Simulation summary

[DFT (r2SCAN)] orthorhombic Ag1 Cu3 [No. 59] (remark: metallic, and in good metals electrons carry most of the heat): bulk-to-shear modulus ratio = 3.74, longitudinal wave velocity = 4.46 km/s, vt = 1.98 km/s, mean sound velocity vm = 2.24 km/s, characteristic Debye temperature Θ = 283 K, κph,min = 0.85 W/(m K)
[DFT (r2SCAN)] tetragonal Ag4 As1 [No. 87]: nearest-neighbour bond length d(Ag–As) = 2.90 Å
[r2SCAN+rVV10] monoclinic I1 O7 Sb5 [No. 14]: density of states effective mass of holes = 3.3 m_e, valence-band effective DOS at room temperature = 1.5e+20 cm^-3, ΔE(VB1–VB2) = 0.00 eV
[DFT (r2SCAN)] tetragonal Cu4 La3 O2 P4 [No. 139]: CIELAB lightness L* = 71, a* (CIELAB colour) = -6, CIE 1976 b* coordinate = -7, CIELAB chroma C* = 9
[DFT (r2SCAN)] tetragonal As4 Ca2 Pd1 Pt3 [No. 115]: DOS at EF with SOC = 0.51 per eV per atom
[DFT (r2SCAN)] trigonal Ba1 In1 Ir1 O6 [No. 149]: largest on-site spin moment (sphere-integrated) = 0.70 μ_B
[DFT (r2SCAN)] Hf3Au2 [I4/mmm] (remark: metallic, and in good metals electrons carry most of the heat): bulk-to-shear modulus ratio = 2.35, longitudinal wave velocity = 3.67 km/s, vt = 1.91 km/s, mean sound velocity vm = 2.14 km/s, characteristic Debye temperature Θ = 235 K, κph,min = 0.57 W/(m K)
[r2SCAN+rVV10] monoclinic Cs3 La2 Sc1 Se6 [No. 12]: electron band mass = 0.62 m_e
[DFT (r2SCAN)] CuIn4 [I4/mmm]: average QTAIM charge of Cu = -0.44 e, average QTAIM charge of In = 0.11 e
[r2SCAN+rVV10] orthorhombic Br5 Fr1 Tl4 [No. 71]: average volume per atom = 38.6 Å^3/atom
[r2SCAN+U+rVV10] monoclinic Cd1 Cl4 Cu1 [No. 15]: occupation n_3d per Cu atom = 9.3, centroid of the occupied Cu 3d PDOS (E_VBM = 0) = -3.22 eV, occupation n_4d per Cd atom = 10, centroid of the occupied Cd 4d PDOS (E_VBM = 0) = -6.79 eV, occupation n_3p per Cl atom = 5.6, centroid of the occupied Cl 3p PDOS (E_VBM = 0) = -1.87 eV
[DFT (r2SCAN)] orthorhombic Mg4 Pd1 Sr1 [No. 51]: free-carrier plasma frequency = 4.68 eV, rms electron group velocity at EF = 6.31 ×10⁵ m/s, λ × ρ0 = 15.2 ×10⁻¹⁶ Ω m², ħω_p,min = 3.93 eV, maximum plasma frequency = 5.12 eV, product of resistivity and electron mean free path along the most favourable axis = 13.3 ×10⁻¹⁶ Ω m²
[DFT (r2SCAN)] Li5URh6 [Cmmm]: nearest-neighbour bond length d(Li–Rh) = 2.51 Å, nearest-neighbour bond length d(U–Rh) = 2.52 Å
[r2SCAN+U] trigonal Al1 Ni3 O6 [No. 164]: nearest-neighbour bond length d(Al–O) = 1.73 Å, nearest-neighbour bond length d(Ni–O) = 1.85 Å
[DFT (r2SCAN)] monoclinic Cu2 Pt5 Rh2 [No. 12]: DOS at EF with SOC = 1.15 per eV per atom, SOC-corrected cohesive energy = 4.94 eV/atom
[DFT (r2SCAN)] tetragonal Al1 Sc2 [No. 139]: occupation n_3d per Sc atom = 1.9, scandium 3d band centre (filled states only, Fermi level at zero) = -1.11 eV, occupation n_3p per Al atom = 2.5, aluminum 3p band centre (filled states only, Fermi level at zero) = -2.33 eV
[DFT (r2SCAN)] triclinic Ce2 Ga1 Rh2 [No. 2]: occupation n_5d per Ce atom = 2.3, cerium 5d band centre (filled states only, Fermi level at zero) = -2.45 eV, occupation n_4f per Ce atom = 1.1, cerium 4f band centre (filled states only, Fermi level at zero) = -0.82 eV, occupation n_4d per Rh atom = 8.2, rhodium 4d band centre (filled states only, Fermi level at zero) = -2.85 eV
[DFT (r2SCAN)] monoclinic Cl2 S2 Th1 [No. 12]: r2SCAN band gap before spin-orbit correction = 2.30 eV
[hybrid DFT (HSE06)] monoclinic Be2 Mg1 Se3 [No. 9]: computed Eg^dir = 3.85 eV, computed Eg (with SOC) = 3.43 eV, computed smallest same-k valence-to-conduction gap with SOC = 3.84 eV
[GW (G₀W₀@r2SCAN)] tetragonal Cu2 La2 O2 S1 Se1 [No. 99]: QP renormalization factor Z_VBM = 0.74, quasiparticle residue at the bottom of the conduction band = 0.79
[DFT (r2SCAN)] monoclinic Al9 Fe2 [No. 14]: average volume per atom = 15.0 Å^3/atom
[r2SCAN+U+rVV10] trigonal Bi1 Cs1 I6 V1 [No. 149]: electron effective mass for density of states calculations = 3.4 m_e, effective density of states at the conduction band edge at room temperature = 1.6e+20 cm^-3, energy of the next same-spin conduction band above the lowest conduction band = 0.02 eV, energy of the opposite-spin conduction band minimum above the CBM = 0.01 eV, hole effective mass mp* = 6.6 m_e, density of states effective mass of holes = 4.8 m_e
[DFT (r2SCAN)] tetragonal Cr1 Cu1 Ni2 [No. 123]: average QTAIM charge of Cr = 0.65 e, average QTAIM charge of Ni = -0.32 e, average QTAIM charge of Cu = 0.00 e
[DFT (r2SCAN)] Li6BeO4 [P63mc]: average QTAIM charge of Li = 0.88 e, average QTAIM charge of Be = 1.74 e, average QTAIM charge of O = -1.75 e